First-principles data

Within PBEsol, ordered Cs1.5Rb0.5N3Br (space group P4, no. 75) (remark: doubtful) is found to have a hole conductivity effective mass (directional harmonic mean) of 2.996 m0.
Within r2SCAN, ordered HgAs0.25P1.75 (space group P1, no. 1) is found to have a hole conductivity effective mass (directional harmonic mean) of 0.456 m0, a max. Γ phonon freq. (computed cell) of 455.3 1/cm and a ΔH_mix relative to HgP2 (Pna21) and HgAs2 (Pna21) of 7.145 meV per atom.
RbInF2Cl2 (space group P4/mmm, no. 123) was studied in r2SCAN, where its hole conductivity effective mass (directional harmonic mean) equals 0.883 m0 and its median photon energy hν for optical transitions equals 11.03 eV.
Within PBEsol, NaAu2AlF6 (space group R-3, no. 148) (remark: doubtful) is found to have a hole conductivity effective mass (directional harmonic mean) of 4.634 m0.
ZnGaPO (space group Pca2_1, no. 29) was studied in r2SCAN, where its hole conductivity effective mass (directional harmonic mean) equals 1.223 m0.
ordered LiI0.25Cl0.25Br0.5 (space group I-4, no. 82) was studied in r2SCAN+D3(BJ)-ATM (remark: doubtful), where its hole conductivity effective mass (directional harmonic mean) equals 1.837 m0.
Ag2CdO4 (space group I4_1/a, no. 88) was studied in LAK (remark: doubtful), where its hole conductivity effective mass (directional harmonic mean) equals 2.107 m0.
Within PBEsol, ordered AlSi0.25Ge0.75P (space group Cm, no. 8) is found to have a hole conductivity effective mass (directional harmonic mean) of 0.208 m0, a modulus of rigidity (Hill average) of 46.69 GPa, a Hill-averaged Young's modulus of 117.6 GPa, a max. Γ phonon freq. (computed cell) of 434.1 1/cm, a ΔH_mix relative to AlSiP (R3m) and AlGeP (R3m) of 8.398 meV per atom and a Poisson's ratio (Voigt–Reuss–Hill average) of 0.259.
Within PBEsol, Ba3Sc2Cu2O5S2 (space group I4/mmm, no. 139) is found to have a hole conductivity effective mass (directional harmonic mean) of 1.091 m0, a modulus of rigidity (Hill average) of 49.51 GPa, a Hill-averaged Young's modulus of 126.7 GPa, a C11 of 176.7 GPa and a C12 of 92.67 GPa.
Zn3Mg3Se5Te (space group P3m1, no. 156) was studied in PBEsol, where its hole conductivity effective mass (directional harmonic mean) equals 0.420 m0, its modulus of rigidity (Hill average) equals 18.97 GPa, its Hill-averaged Young's modulus equals 50.72 GPa, its C11 equals 82.02 GPa and its C12 equals 37.09 GPa.
Within PBEsol, BaAcGaO4 (space group I4mm, no. 107) is found to have a hole conductivity effective mass (directional harmonic mean) of 1.244 m0, a modulus of rigidity (Hill average) of 61.68 GPa, a Hill-averaged Young's modulus of 160.8 GPa, a C11 of 211.7 GPa and a C12 of 84.43 GPa.
Within LDA, MgCd4S5 (space group I-4m2) is found to have a hole conductivity effective mass (directional harmonic mean) of 0.354 m0.